Compound & Functional & Result \\
\hline
formation of H3Si–Al(NH2)–SH from Al(NH2) and H3Si–SH by insertion & MP2 (PySCF) & binding energy of the pre-reaction complex 11.39 kJ mol⁻¹ \\
formation of H3Si–AlF–PH2 from AlF and H3Si–PH2 by insertion & CCSD(T) at the basis limit & binding energy of the pre-reaction complex 9.19 kJ mol⁻¹; energy barrier of the insertion reaction 104.86 kJ mol⁻¹; E(products) − E(reactants) -82.53 kJ mol⁻¹ \\
the insertion of BF into ClH2Si-Cl & CCSD(T) at the basis limit & binding energy of the pre-reaction complex 5.73 kJ mol⁻¹; energy barrier of the insertion reaction 44.87 kJ mol⁻¹; E(products) − E(reactants) -164.94 kJ mol⁻¹ \\
formation of H3Si–BF–OH from BF and H3Si–OH by insertion & CCSD(T) at the basis limit & binding energy of the pre-reaction complex 3.59 kJ mol⁻¹; energy barrier of the insertion reaction 34.94 kJ mol⁻¹; E(products) − E(reactants) -228.55 kJ mol⁻¹ \\
insertion of AlCl into the H3SiH2Si–Br bond & CCSD(T) at the basis limit & binding energy of the pre-reaction complex 14.95 kJ mol⁻¹; energy barrier of the insertion reaction 51.89 kJ mol⁻¹; E(products) − E(reactants) -147.55 kJ mol⁻¹ \\
the insertion of GeH(OH) into H3Si-NH2 & CCSD(T) at the basis limit & binding energy of the pre-reaction complex 52.13 kJ mol⁻¹; energy barrier of the insertion reaction 49.42 kJ mol⁻¹; E(products) − E(reactants) -68.15 kJ mol⁻¹ \\
formation of H3Si–AlH–SH from AlH and H3Si–SH by insertion & CCSD(T) at the basis limit & binding energy of the pre-reaction complex 26.94 kJ mol⁻¹; energy barrier of the insertion reaction 39.62 kJ mol⁻¹; E(products) − E(reactants) -181.09 kJ mol⁻¹ \\
the insertion of GaF into H3Ge-PH2 & CCSD(T) at the basis limit & binding energy of the pre-reaction complex 14.33 kJ mol⁻¹; energy barrier of the insertion reaction 147.89 kJ mol⁻¹; E(products) − E(reactants) -35.09 kJ mol⁻¹ \\
insertion of Ga(OH) into the H3Si–Cl bond & MP2 (PySCF, basis: jun-cc-pV(Q+d)Z) & binding energy of the pre-reaction complex 13.62 kJ mol⁻¹ \\